Within hybrid DFT (HSE06), H_i-Mg_Si in 4H-SiC (4H polytype, charge 0, spin 1/2, on the quasi-cubic site of Si, about C1 symmetry, nucleus: C with 3 Si at 1.82 to 1.84 Å and 1 Mg at 2.06 Å, 3.5 Å from the atom with the most spin) is found to have a smallest-magnitude principal value of the ¹³C hyperfine tensor of -0.73 MHz, a ¹³C hyperfine tensor eigenvalue with the second-largest absolute value of -0.80 MHz, a ¹³C hyperfine tensor eigenvalue with the largest absolute value of 36.3 MHz and a core-polarization contribution to the ¹³C isotropic hyperfine coupling constant of -14.1 MHz.
Within HSE06 on r2SCAN geometries, an O atom (neighbours Zn at 1.96 Å (which has 4 O), In at 2.19 Å (5 O), In at 2.20 Å (6 O), In at 2.23 Å (6 O); 2.37 Å from the defect) at interstitial H (charge 0; as H on metal; nearest metals Zn at 1.7 Å, In at 2.5 Å, Ga at 2.6 Å, In at 2.7 Å and In at 2.7 Å) in amorphous mixed oxide of indium, gallium and zinc in the atomic proportions 2:1:1 (remark: a learned potential made the glass; this form is never the stable one in HSE06) is found to have a s-orbital spin population in the atom's PAW sphere of 0.005 electrons and a p-projected spin density integrated over the atomic PAW sphere of 0.160 electrons.
Cr_Si in quartz (SiO2) (P3_221, No. 154) (charge 0, spin 1, about C2 symmetry, nucleus: Si with 4 O at 1.61 to 1.62 Å, 3.13 Å from the atom with the most spin, mean of 2 alike, the lower in isotropic coupling's size of 2 such) was studied in r2SCAN on HSE06 geometries, where its site spin magnetisation (Voronoi-cell integration) equals 0.005 electrons.
polar orthorhombic (Pca21) HfO2 with uncompensated vacancies on 1.56% of the O sites ((001) film at +2% biaxial strain, Hf32O63 cell) was studied in HSE06 on r2SCAN+rVV10 geometries (remark: not checked against measurements), where its calculated bandgap (counting any defect levels) equals 2.64 eV.
antipolar orthorhombic (Pbca) HfO2 co-doped with 6.25 cat.% La and 3.12 cat.% W (stress-free, one quasi-random Hf29La2WO64 cell) was studied in r2SCAN+rVV10, where its effective number of nearest neighbors of La equals 6.9, its average bond distance of La to its bonded neighbors equals 2.375 angstrom, its effective number of nearest neighbors of Hf equals 6.8, its average bond distance of Hf to its bonded neighbors equals 2.136 angstrom, its effective number of nearest neighbors of W equals 6.5 and its average bond distance of W to its bonded neighbors equals 1.979 angstrom.
Within hybrid DFT (HSE06), H_i-Ge_Si in Si (charge 0, spin 1/2, about C3v symmetry, nucleus: Si with 4 Si at 2.35 to 2.36 Å, 5.75 Å from the atom with the most spin, mean of 3 alike) (remark: this charge is never the stable one; probably depends on the cell's size; the isotropic part lacks core polarization) is found to have a ²⁹Si HFC A_xx (principal value of smallest magnitude) of -8.28 MHz, a median-magnitude eigenvalue of A(²⁹Si) of -8.39 MHz and a largest-magnitude principal value of the ²⁹Si hyperfine tensor of -9.05 MHz.
Within scalar-relativistic ωB97M-V, the isolated neutral Fe–Ag diatomic system (lowest electronic state found, head-on collision, by centre-of-mass energy) (remark: not checked against measurements) is found to have an internuclear separation at closest approach for E = 1000 eV of 0.606 angstrom and an internuclear separation at closest approach for E = 3000 eV of 0.4299 angstrom.
Within DFT (r2SCAN), an O atom (bonded to 2 Ga and 1 Zn; 3.66 Å from the defect) at interstitial H (charge -1; as a hydroxyl; nearest metals Zn at 2.4 Å, Ga at 2.5 Å, Ga at 2.7 Å, Zn at 2.9 Å and Zn at 2.9 Å) in InGaZnO4 in the amorphous state (remark: such values missed their lab check; a learned potential made the glass; it may ionize in a larger cell; metals trap two of the electrons, and in HSE06 such forms are almost never as stable as charge +1) is found to have a ¹⁷O quadrupolar coupling constant C_Q of 5.61 MHz and an EFG asymmetry parameter η of 0.44.
Within LC-ωPBE-D3(BJ)/SMD//B3LYP-D4, the Zn-O cleavage step in wet etching of In, Ga, Zn or Sn oxide (e.g. IGZO or ITO) with aqueous HF (cluster model Zn(OH)(H2O)2-OGa(OH)2(H2O)) (3 further explicit waters, etchant at 1 mol/L, a path on which the metal first binds the new group) (remark: this method missed its lab check; the change with temperature is unreliable; the metal has fewer neighbors than in many solids, so may react far more easily than its film; the metal may hold too few waters; ωB97M-V's barriers on metals are below measured ones; forms with a further bridge, which can be much lower, were left out) is found to have a log10 of the per-bond transition state theory rate in s⁻¹ at 80 °C in 1 M etchant of 8.6.
Within HISS, regular zinc-oxygen bond near the interface of amorphous HfO2 on amorphous In3GaZn2O8 (0.9 Å into the amorphous HfO2 from interface 1, total charge 0, reaction: among the atoms of Zn-O + HF, a step that breaks O-H and Hf-O and forms Zn-O, O-Hf and O-H) (remark: one path at one site in one model; a more direct path may be much lower; more than one step, with one saddle converged; not checked against measurements) is found to have an E_TS − E(site⁰) − E(HF, gas) of 0.54 eV.
Within r2SCAN+rVV10, a C atom (bonded to 2 H, N and C) of gaseous (3-aminopropyl)triethoxysilane (APTES) (isolated molecule) is found to have a d_min(C–H) of 1.09 angstrom, a longest C-H bond distance of 1.10 angstrom, a bonded C–N distance of 1.47 angstrom and an interatomic distance between bonded C atoms of 1.52 angstrom.
Within optB88-vdW//rev-vdW-DF2, the decomposition of N2H4* to NH2NH* + H* over Ru(0001) in the presence of coadsorbed cyclopentadienyl (Cp) at 1.3 nm⁻² (1.59 nm² cell) (remark: not checked against measurements) is found to have an energy of reaction with all species adsorbed separately of -0.73 eV.
polar orthorhombic (Pca21) Hf0.5Zr0.5O2 (clamped to the polar phase's (001) plane at +2% biaxial strain, in its own lowest orientation, one quasi-random Hf16Zr16O64 cell) was studied in r2SCAN+rVV10, where its volume per cation equals 34.28 Å3 and its σ_∥ (mean in-plane stress, tensile positive) equals 6.5 GPa.
Pd2Si (P-62m, No. 189) was studied in DFT (r2SCAN) (remark: not checked against measurements), where its closed electron pocket share of the Fermi surface area equals 39 %, its contribution of open sheets to the total Fermi surface area equals 47 % and its relative Fermi surface area of closed hole-like pockets equals 15 %.
the gas-phase reaction Al(CH2CHCH2)I2 → Al(CH2CHCH)I + HI was studied in ωB97M-V//PBE0-D3(BJ) (remark: not checked against measurements), where its molar reaction enthalpy at 298 K equals 227.7 kJ/mol.
Within DFT (r2SCAN), a free-standing (001) slab, 0.57 nm thick, of TaP (I4_1md, No. 109) (4 atomic layers, unlike faces with the top one Ta-terminated, 300 K, current along the less conductive in-plane <100> axis) (remark: not checked against measurements; magnetic here, unlike the bulk, perhaps spuriously; functionals differ widely on its moments) is found to have a ballistic Landauer conductance per unit width at μ − E_F = -0.2 eV of 4.59 G₀/nm, a ballistic Landauer conductance per unit width at μ − E_F = -0.1 eV of 3.48 G₀/nm, a ballistic Landauer conductance per unit width at μ − E_F = +0.1 eV of 2.31 G₀/nm and a ballistic Landauer conductance per unit width at μ − E_F = +0.2 eV of 2.92 G₀/nm.
Within rev-vdW-DF2, the reaction 9 Cu(dmap)2(g) + 22 Al(CH3)3(g) → Cu9Al4(s) + 18 Al(dmap)(CH3)2(g) + 30 CH3(g) (dmap: 1-dimethylamino-2-propoxide) (remark: this method missed its lab check, putting depositions too far uphill) is found to have a reaction energy from total electronic energies of 7.93 eV, a Gibbs free energy of reaction at 200 °C and 1 bar partial pressure of each gas of -2.87 eV, a Gibbs free energy of reaction at 300 °C and 1 bar partial pressure of each gas of -4.72 eV and a Gibbs free energy of reaction at 400 °C and 1 bar partial pressure of each gas of -6.56 eV.
Be_Zn in ZnO (neutral) was studied in DFT (PBEsol), where its d(Be–O) to the closest O atom equals 1.70 angstrom, its radial force constant of the shortest Be–O pair equals 3.1 eV/Å², its 2nd to 4th shortest Be–O interatomic distance equals 1.72 angstrom and its bond-stretching force constant between beryllium and each of its 2nd to 4th closest oxygen atoms equals 2.1 eV/Å².
MoO2Cl2 adsorbed on a full inhibitor layer of butanal (bound by butanal → C4H7O* + H*; 3.8 per nm²), less one molecule per cell, on pristine C54-TiSi2(001) (1.57 nm² cell, gas at 10 Pa) was studied in transition-state theory on r2SCAN+rVV10 (remark: not checked against measurements; the slab has a lower form; with estimated vibrations), where its lg θ_eq for molecular adsorption at 400 °C, with no reactions considered equals 0.0.
Within scalar-relativistic r2SCAN, the isolated neutral Sc–Zr diatomic system (lowest electronic state found) is found to have an energy gap between the two lowest electronic configurations found at 1 Å of 0.29 eV, an energy gap between the two lowest electronic configurations found at 1.1 Å of 0.60 eV, an energy gap between the two lowest electronic configurations found at 1.2 Å of 0.07 eV, an energy gap between the two lowest electronic configurations found at 1.3 Å of 0.29 eV, an energy gap between the two lowest electronic configurations found at 1.4 Å of 0.18 eV and an energy gap between the two lowest electronic configurations found at 1.5 Å of 0.07 eV.
an adlayer of SiH on Ni(111) (0.85 nm² cell) was studied in optB88-vdW//rev-vdW-DF2 (remark: not checked against measurements; at best metastable in rev-vdW-DF2; lies above a mixture of thinner and denser layers in rev-vdW-DF2), where its E_f per adsorbate at 16.5 nm⁻² (average, referenced to SiH4(g) and H2(g)) equals -0.24 eV.
Within transition-state theory on optB88-vdW//r2SCAN+rVV10, tetrakis(dimethylamido)hafnium adsorbed on a full inhibitor layer of butylphosphonic acid (bound by BuPO3H2 + OH* → PC4H10O3* + H2O; 4.7 per nm²), less one molecule per cell, on amorphous Ta2O5 surface with an OH density of 4.7 nm⁻² (1.27 nm² cell) (remark: not checked against measurements; one patch of a glass that a learned potential made; the reference layer relaxed to a lower form; the slab has a lower form; with estimated vibrations) is found to have an Arrhenius activation energy of molecular desorption at 250 °C of 1.08 eV, a log10 of the molecular desorption rate constant in s⁻¹ at 150 °C of 6.2, a log10 of the molecular desorption rate constant in s⁻¹ at 250 °C of 8.7 and a log10 of the molecular desorption rate constant in s⁻¹ at 350 °C of 10.3.
the bare (110) face of IrO2 was studied in r2SCAN ΔSCF on r2SCAN+rVV10 geometries (remark: its lab check passed, but had no case like this; the thin slab distorts), where its E_B(O 1s) in the bulk (interior line, E_F = 0, calibrated to one experimental peak) equals 530.08 eV.
An O atom (bonded to 1 In, 1 Ga and 1 Zn; 1.82 Å from the defect) at interstitial H (charge +1; as a hydroxyl; nearest metals In at 2.5 Å, Zn at 2.7 Å, In at 2.8 Å, Ga at 2.9 Å and In at 3.1 Å) in amorphous mixed oxide of indium, gallium and zinc in the atomic proportions 2:1:2 was studied in DFT (r2SCAN) (remark: such values missed their lab check; a learned potential made the glass), where its ¹⁷O quadrupolar coupling constant C_Q equals 3.64 MHz and its EFG asymmetry parameter η equals 0.72.
Within DFT (r2SCAN), a (10-12) twin boundary in MoP with the WC structure (remark: not checked against measurements) is found to have a work of separation W_sep to relaxed, clean crystal surfaces of 3.71 J/m² and a work of separation of the perfect crystal along the grain boundary planes of 5.07 J/m².
Within PW6B95-D3(BJ)//ωB97X-D3(BJ) (ωB97X-V for some structures), the gas-phase reaction MoCl5 + Si(NH2)4 → Mo(NHSi(NH2)3)Cl4 + HCl (second reactant: a molecular model of an amino group; surface modeled: silicon nitride) (remark: not checked against measurements; the new group bends back onto the metal, which a surface may not allow) is found to have a ΔH of reaction at 298 K of -64.7 kJ/mol.
Te replacing Cu at the peak of the γ-surface path for a 1/6[11-2] displacement on (111) in Cu (Fm-3m, No. 225) was studied in DFT (r2SCAN) (remark: not checked against measurements), where its segregation energy at the site closest to the fault plane (negative = bound) equals -0.218 eV and its Δγ per 1% of sites (dilute random solution estimate) equals -12.8 mJ/m².
the NiBr + O⁻ channel of DEA to gaseous NiOBr was studied in r2SCAN-D4//ωB97X-D3(BJ) (remark: not checked against measurements), where its minimum energy thermochemically required for the reaction at 0 K equals 2.69 eV.
H_i-V_Ga in GaN (charge -1, spin 1/2, about C1 symmetry, nucleus: Ga with 4 N at 1.94 to 1.95 Å, 4.74 Å from the atom with the most spin) was studied in hybrid DFT (HSE06) (remark: rough, as it's sensitive to the k-mesh; the isotropic part lacks core polarization), where its principal value of A(⁶⁹Ga) closest to zero equals 3.44 MHz, its ⁶⁹Ga principal hyperfine coupling constant (second largest in magnitude) equals 3.55 MHz and its principal value of A(⁶⁹Ga) with the greatest magnitude equals 8.71 MHz.
gaseous InMe3(py) (name: trimethyl(pyridine)indium) was studied in binary-encounter-Bethe (BEB) theory on Hartree-Fock orbitals with an ωB97M-V threshold (remark: not checked against measurements), where its total electron impact ionisation cross-section at 10 eV equals 0.541 Å², its total electron impact ionisation cross-section at 12 eV equals 1.62 Å², its total electron impact ionisation cross-section at 15 eV equals 4.07 Å², its total electron impact ionisation cross-section at 20 eV equals 9.30 Å², its total electron impact ionisation cross-section at 30 eV equals 17.0 Å² and its total electron impact ionisation cross-section at 50 eV equals 23.7 Å².
gaseous WH3⁺ (quintet, rearranged, cation of: tungsten trihydride) was studied in ωB97X-D3(BJ) (remark: a ground state's spin is unsure), where its harmonic frequency ω_1 (of 6 modes, lowest first) equals 361 cm^-1, its harmonic frequency ω_2 (of 6 modes, lowest first) equals 362 cm^-1, its harmonic frequency ω_3 (of 6 modes, lowest first) equals 1041 cm^-1, its harmonic frequency ω_4 (of 6 modes, lowest first) equals 1508 cm^-1, its harmonic frequency ω_5 (of 6 modes, lowest first) equals 2088 cm^-1 and its harmonic frequency ω_6 (of 6 modes, lowest first) equals 3528 cm^-1.
Within r2SCAN-D4//ωB97X-D3(BJ), the TiF2Cl⁻ + Cl dissociation channel of electron attachment to an isolated TiF2Cl2 molecule (remark: not checked against measurements; a ground state's spin is unsure) is found to have a minimum energy thermochemically required for the reaction at 0 K of 3.04 eV.